Simulation summary

As$_{4}$S$_{4}$ (arsenic(II) sulfide) (C2/c), (1 1 0) facet
functional: r²SCAN+rVV10
surface energy σ: 0.16 J m⁻²

(0 1 5)-oriented MnPtCd surface (Imm2)
functional: r²SCAN
surface energy σ: 1.23 J m⁻²